Simulation summary

Calculations on Y3Co2Cu in P4/mmm with r2SCAN meta-GGA yield an average atomic basin volume of yttrium from Bader analysis of 16.2 Å3, an average atomic basin volume of cobalt from Bader analysis of 23.6 Å3 and an average atomic basin volume of copper from Bader analysis of 24.2 Å3.